We ran PBEsol on Mg2CdZnSe4 [C2/m] and found that its ρ is 5.524 g/cm3, its average nearest-neighbor distance is 2.696 Å, its length of lattice vector a is 12.78 Å, its unit-cell edge length b is 3.865 Å, its length of lattice vector c is 6.709 Å and its angle between the a and c axes of the conventional cell is 100.3 °.
When PdCoO2 (R-3m) is measured, a = 2.83, c = 17.743 Å (delafossite). We ran PBE on delafossite PdCoO2 [R-3m] and found that its ρ is 7.770 g/cm3, its average nearest-neighbor distance is 1.937 Å and its length of lattice vector a is 2.861 Å.
Experiment gives GaP (F-43m) a density of 4.13 g/cm³ (theoretical density) and a = 5.44 Å (zincblende, 298 K). When zinc-blende GaP [F-43m] is calculated with PBE, the ρ is 3.997 g/cm3, the average nearest-neighbor distance is 2.386 Å, the length of lattice vector a is 5.511 Å and the average distance from the Ga site to its 4 nearest neighbors is 2.386 Å.
When LiBiSe2 [P4mm] is calculated with PBE, the ρ is 6.025 g/cm3, the average nearest-neighbor distance is 2.693 Å, the length of lattice vector a is 4.134 Å, the length of lattice vector c is 6.029 Å and the average distance from the Bi site to its 3 nearest neighbors is 2.854 Å.